| Formula | Space group | System | Theory | Remark | Result |
|---|---|---|---|---|---|
| baddeleyite-type hafnia | - | Cu–La complex (Cu$_{\mathrm{i}}$–La$_{\mathrm{Hf}}$), net spin 1 μB at charge +1 and 0 μB at charge 0 | DD-r²SCAN | such values missed their lab check | E$_{em}$ for electron capture at q = +1 (vertical, if radiative) 1.85 eV; vertical optical transition energy for electron ionization at q = 0 5.20 eV |
| 4H-silicon carbide | - | vacancy–N complex (VSi–NC), on the hexagonal site of C and the quasi-cubic site of Si, net spin 1 μB at charge 0 and 2 μB at charge -1 | r2SCAN | may be a broken-symmetry spin state; such energies were too low in their lab check | E$_{em}$ for electron capture at q = 0 (vertical, if radiative) 1.33 eV; vertical optical transition energy for electron ionization at q = -1 1.82 eV; E$_{em}$ for hole capture at q = -1 (vertical, if radiative) 0.79 eV; vertical photoionisation energy for hole release from charge state 0 1.28 eV |
| MgO | Fm-3m | C on O's site, net spin 0 μB at charge +6 and 1 μB at charge +5 | r2SCAN | it has rearranged away from the named sites; one charge is never the lowest (negative U); an unsure charge correction; one charge would lose its carrier to a band; such energies were too low in their lab check | E$_{em}$ for electron capture at q = +6 (vertical, if radiative) 4.47 eV; vertical photoionisation energy for hole release from charge state +6 1.22 eV |
| rutile tin dioxide | - | Sn-site Ag (AgSn), net spin 0 μB at charge +1 and 1 μB at charge 0 | r2SCAN | such energies were too low in their lab check | E$_{em}$ for electron capture at q = +1 (vertical, if radiative) 0.73 eV; vertical photoionisation energy for hole release from charge state +1 1.05 eV |